First-principles data

Within r2SCAN, the complex formed by tin incorporated on the tantalum sublattice and a tantalum vacancy in θ-TaN (lowest-energy state along the hop path) (remark: not checked against measurements) is found to have a local moment of the impurity atom of 0.0 μ_B and a difference in total spin moment between the defective and perfect supercells, M(defect) − M(perfect) of 0.9 μ_B.